According to PBE0@PBE, Ag₅PS₄Cl₂ (Amm2, #38) (under +1.12% shear between [001] and [100]) has a computed minimum direct band gap of 3.643 eV.